Simulation summary

## half-Heusler SnCoTa
r2SCAN shifted to the HSE06 gap results
direct contribution to the absorption coefficient at 589 nm: 8.6 per μm
ideal solar cell efficiency for a 0.5 μm thick absorber with direct absorption only: 16.8 %